SCAN run on Y2AlInBr8 (yttrium aluminum indium bromide) (P-1, No. 2) finished: computed lowest direct bandgap = 1.873 eV
ωB97X run on CdI2-type silicon disulfide (P-3m1, No. 164), ε_[11-20] = +0.5%, uniaxial finished: computed lowest direct bandgap = 7.564 eV